formula; space group; case; method; remark; result
wurtzite gallium nitride; P63mc, hexagonal; Sc_Ga–N_i, q = 0, point group C1, approximately Cs; RPBE at r2SCAN's lattice; -; nitrogen–nitrogen bond distance in the defect centre 1.347 Å
amorphous HfO2 with 6.7 F per nm²; -; N atom (bonded to N, and to Hf of the surface) of intact adsorbed N2, coverage 0.84 per nm²; r2SCAN+rVV10; "one small patch, and a learned potential made the glass; the surface is metastable, as it has a lower form"; "N–N bond length 1.09 Å; bond length between adsorbate N and surface Hf 2.53 Å; vertical position with respect to the top non-H surface atom prior to adsorption -0.2 Å"